{"formula": "orthorhombic SrSnO2", "sg": "Pmmn", "xc": "r2SCAN+rVV10", "number of electrons in occupied 5s states per Sn atom": 1.5, "DOS-weighted average of E − E_VBM over occupied Sn 5s states [eV]": -4.37, "number of electrons in occupied 5p states per Sn atom": 1.4, "DOS-weighted average of E − E_VBM over occupied Sn 5p states [eV]": -2.09, "number of electrons in occupied 2p states per O atom": 5.1, "DOS-weighted average of E − E_VBM over occupied O 2p states [eV]": -1.72}
{"formula": "rhombohedral Mg2Ga13", "sg": "R-3m", "xc": "r2SCAN meta-GGA", "number of electrons in occupied 4s states per Ga atom": 1.1, "gallium 4s band centre (filled states only, Fermi level at zero) [eV]": -6.09, "number of electrons in occupied 4p states per Ga atom": 2.1, "gallium 4p band centre (filled states only, Fermi level at zero) [eV]": -3.83}
{"formula": "rhombohedral KBe2(BO3)F2", "sg": "R32", "xc": "r2SCAN meta-GGA", "number of electrons in occupied 2p states per F atom": 5.7, "DOS-weighted average of E − E_VBM over occupied F 2p states [eV]": -1.74}
{"formula": "Sc5PTe4", "sg": "R-3m", "xc": "r2SCAN meta-GGA", "number of electrons in occupied 5p states per Te atom": 4.7, "tellurium 5p band centre (filled states only, Fermi level at zero) [eV]": -4.47}
{"formula": "Ga2ThBr6", "sg": "Pnnm", "xc": "r2SCAN+rVV10", "number of electrons in occupied 4s states per Ga atom": 1.9, "DOS-weighted average of E − E_VBM over occupied Ga 4s states [eV]": -3.18, "number of electrons in occupied 4p states per Ga atom": 0.9, "number of electrons in occupied 6d states per Th atom": 2.1, "number of electrons in occupied 5f states per Th atom": 0.6, "DOS-weighted average of E − E_VBM over occupied Th 5f states [eV]": -2.16}
{"formula": "YO(OH)", "sg": "P21/m", "xc": "r2SCAN meta-GGA", "number of electrons in occupied 4d states per Y atom": 1.2, "DOS-weighted average of E − E_VBM over occupied Y 4d states [eV]": -2.22, "number of electrons in occupied 2p states per O atom": 5.0, "DOS-weighted average of E − E_VBM over occupied O 2p states [eV]": -2.06, "number of electrons in occupied 1s states per H atom": 0.3, "DOS-weighted average of E − E_VBM over occupied H 1s states [eV]": -5.81}
{"formula": "tetragonal GaSb4F13", "sg": "I-4", "xc": "r2SCAN meta-GGA", "number of electrons in occupied 4s states per Ga atom": 1.9, "DOS-weighted average of E − E_VBM over occupied Ga 4s states [eV]": -0.87, "number of electrons in occupied 4p states per Ga atom": 0.4, "DOS-weighted average of E − E_VBM over occupied Ga 4p states [eV]": -3.55, "number of electrons in occupied 5s states per Sb atom": 1.7, "DOS-weighted average of E − E_VBM over occupied Sb 5s states [eV]": -4.97}
{"formula": "trigonal Bi2InO6", "sg": "P321", "xc": "r2SCAN meta-GGA", "number of electrons in occupied 5p states per In atom": 0.7, "indium 5p band centre (filled states only, Fermi level at zero) [eV]": -3.99, "number of electrons in occupied 2p states per O atom": 4.9, "oxygen 2p band centre (filled states only, Fermi level at zero) [eV]": -3.10}
{"formula": "Fe3PtSb8", "sg": "P2/m", "xc": "r2SCAN meta-GGA", "number of electrons in occupied 5p states per Sb atom": 3.3, "antimony 5p band centre (filled states only, Fermi level at zero) [eV]": -3.25}
{"formula": "monoclinic Mg4In5Sn2", "sg": "P2/m", "xc": "r2SCAN meta-GGA", "number of electrons in occupied 5p states per Sn atom": 3.1, "tin 5p band centre (filled states only, Fermi level at zero) [eV]": -2.90}
{"formula": "trigonal Ni2IrTe6", "sg": "P-31m", "xc": "r2SCAN+rVV10", "number of electrons in occupied 3d states per Ni atom": 8.8, "nickel 3d band centre (filled states only, Fermi level at zero) [eV]": -2.53, "number of electrons in occupied 5d states per Ir atom": 8.1, "iridium 5d band centre (filled states only, Fermi level at zero) [eV]": -3.02, "number of electrons in occupied 5s states per Te atom": 1.9, "tellurium 5s band centre (filled states only, Fermi level at zero) [eV]": -11.74}
{"formula": "triclinic CaFeV(P2O7)2", "sg": "P1", "xc": "r2SCAN+U", "number of electrons in occupied 2p states per O atom": 5.1, "DOS-weighted average of E − E_VBM over occupied O 2p states [eV]": -4.52}
{"formula": "monoclinic Ti8CuBi2", "sg": "C2/m", "xc": "r2SCAN meta-GGA", "number of electrons in occupied 3d states per Ti atom": 3.0, "titanium 3d band centre (filled states only, Fermi level at zero) [eV]": -1.31, "number of electrons in occupied 3d states per Cu atom": 9.7, "copper 3d band centre (filled states only, Fermi level at zero) [eV]": -3.41, "number of electrons in occupied 6s states per Bi atom": 1.6, "bismuth 6s band centre (filled states only, Fermi level at zero) [eV]": -12.12}
{"formula": "tetragonal Sc2MgNi2", "sg": "P4/mbm", "xc": "r2SCAN meta-GGA", "number of electrons in occupied 3d states per Sc atom": 2.0, "scandium 3d band centre (filled states only, Fermi level at zero) [eV]": -1.94, "number of electrons in occupied 3d states per Ni atom": 8.9, "nickel 3d band centre (filled states only, Fermi level at zero) [eV]": -1.95}
{"formula": "La2Ir4InGe3", "sg": "P-4m2", "xc": "r2SCAN meta-GGA", "number of electrons in occupied 4p states per Ge atom": 2.8, "germanium 4p band centre (filled states only, Fermi level at zero) [eV]": -3.94}
{"formula": "monoclinic Mg8CuZn2", "sg": "C2/m", "xc": "r2SCAN meta-GGA", "number of electrons in occupied 3d states per Cu atom": 9.9, "copper 3d band centre (filled states only, Fermi level at zero) [eV]": -3.28, "number of electrons in occupied 3d states per Zn atom": 10, "zinc 3d band centre (filled states only, Fermi level at zero) [eV]": -7.60}